formula  symmetry  system  functional  remark  result
homogeneous gas-phase protolytic reaction between SiCl$_{4}$ and CH$_{3}$OH producing SiCl$_{3}$OCH$_{3}$ and HCl  -  -  transition-state theory with Eckart tunneling on ωB97M-V//ωB97X-D3(BJ)  this method missed its lab check on rates  log10 of the reaction probability per collision (100 °C, high-pressure limit) -14.1; log10 of the reaction probability per collision (200 °C, high-pressure limit) -12.1; log10 of the reaction probability per collision (300 °C, high-pressure limit) -10.8; log10 of the reaction probability per collision (400 °C, high-pressure limit) -9.9
gas-phase reaction HCl + Si(NH2)3 → H + SiCl(NH2)3  -  second reactant: a molecular model of a K centre, which is a threefold Si with an unpaired electron; surface modeled: silicon nitride  r²SCAN-D4//ωB97X-D3(BJ)  not checked against measurements  reaction enthalpy at 298 K -61.2 kJ/mol
reaction CCHCC* → CHC* + C2* on Si-terminated PtSi(011) (axes b < a < c)  -  -  optB88-vdW//rev-vdW-DF2  the same calculation in rev-vdW-DF2 missed its lab check  activation barrier from the adsorbed reactant 2.08 eV
pseudomorphic Pd on V(110)  -  2 monolayers  r²SCAN+rVV10  the slab's magnetism may be an artefact  work function 5.50 eV; shortest distance from the first layer to substrate V 2.58 Å; Bader charge per atom of the first layer -0.36 e; magnitude of the top layer's Hirshfeld spin moment per atom 0.00 μB; top layer's d-band centre relative to the Fermi level -1.88 eV
additional nickel atom in the amorphous Al$_{2}$O$_{3}$ matrix  -  Fermi level at mid-gap  r²SCAN+rVV10 on r²SCAN geometries  not checked against measurements; a learned potential made the glass  most stable charge state 1 e
P42/nmc ZrO$_{2}$ containing 12.5 cation% Al, 6.25 cation% Ge and compensating vacancies on 3.12% of O sites  -  stress-free, one quasi-random Zr26Al4Ge2O62 cell  r2SCAN  not checked against measurements; the tetragonal cell is distorted, and is tetragonal only on average  mean optical permittivity 4.71
single Au adatom on clean tetragonal W$_{2}$N(001) (β-Mo$_{2}$N structure)  -  -  rev-vdW-DF2  the surface is metastable, as it has a lower form  distance to the nearest W atom (at its lowest site) 2.83 Å; height above the clean surface's outermost atom (at its lowest site) 1.62 Å; Bader charge (at its lowest site) -0.59 e; magnitude of its Hirshfeld spin moment (at its lowest site) 0.00 μB
4H-carborundum  -  C$_{\mathrm{i}}$–H$_{\mathrm{i}}$ center, 4H polytype, charge +1, Cs symmetry  HSE06 at r²SCAN's lattice  -  bond length C-H (at the defect) 1.093 Å
amorphous InGaZnO4 (cooled at 3 K/ps)  -  O atom (bonded to 2 In, 1 Ga and 1 Zn; 3.90 Å from the defect) at an O vacancy holding one H (charge -1; as H on metal; the missing O was bonded to 2 In, 1 Ga and 1 Zn; nearest metals In at 1.3 Å, In at 2.1 Å, Ga at 2.3 Å, Zn at 2.7 Å and Ga at 3.4 Å)  r2SCAN  not checked against measurements; a learned potential made the glass; metals trap two of the electrons, and in HSE06 such forms are almost never as stable as charge +1; without the cell's charged background, about 0.2 eV higher per unit of positive charge; with the core hole its sign may differ  initial-state O 1s binding-energy shift (relative to its element's mean in the defect-free film) -0.06 eV; initial-state O 1s binding-energy shift (relative to the same atom without the defect) 0.51 eV
*CHNH$_{2}$ → *NH$_{2}$ + *CH on the Si-terminated (111) facet of NiSi$_{2}$  -  -  harmonic transition-state theory on r²SCAN+rVV10//rev-vdW-DF2  the same calculation in rev-vdW-DF2 missed its lab check on barriers  log10 of the forward rate constant in s⁻¹ (200 °C) 0.5; log10 of the forward rate constant in s⁻¹ (300 °C) 2.6; log10 of the forward rate constant in s⁻¹ (400 °C) 4.1; log10 of the backward rate constant in s⁻¹ (300 °C, per site at unit coverages) -1.5
gaseous ZnH(OEt)⁺  -  doublet, cation of: ethoxohydridozinc  ωB97X-D3(BJ)  -  zero-point energy 1.984 eV
alpha-aluminum(III) oxide  R$\bar{3}$c  Cl$_{\mathrm{O}}$–Ge$_{\mathrm{Al}}$ center, charge 0, atom: Ge with 5 O at 1.95 to 2.42 Å and 1 Cl at 2.46 Å, part of the defect  PBEsol ΔSCF on r²SCAN geometries  such values missed their lab check  core-level Ge 2p binding-energy shift (relative to Ge on Al's site at charge +1) -2.22 eV
gas-phase reaction BH2I → BI + H2  -  -  PBE0-D3(BJ)  not checked against measurements  reaction enthalpy at 298 K 304.1 kJ/mol; reaction entropy at 298 K and 1 bar 110 J/(mol K)
RhCl(PF3) on Al/Rh-terminated RhAl(110)  -  -  RPBE//rev-vdW-DF2  the same calculation in rev-vdW-DF2 missed its lab check; some starts fell apart, so it may be short-lived  formation energy (against Rh(s), HCl(g), HF(g), PH3(g) and H2(g)) -2.44 eV
wurtzite aluminium nitride  -  N$_{\mathrm{i}}$, charge 0, spin 1/2, about Cs symmetry, nucleus: Al with 4 N at 1.83 to 1.88 Å, 1.83 Å from the atom with the most spin  r²SCAN on HSE06 geometries  -  quadrupole coupling eQVzz/h of ²⁷Al 8.73 MHz; net spin on the atom (in its Voronoi cell) -0.004 electrons
rutile cell of 8 TiO$_{2}$ formula units in which germanium replaces 1 of the titanium atoms  -  (001) film at 0% biaxial strain, space group C2/m, the ideal rutile cell's axes a ≤ b  PBEsol on r²SCAN+rVV10 geometries  this method missed its lab check  optical permittivity along a 6.88; optical permittivity along b 6.88; optical permittivity along c 8.20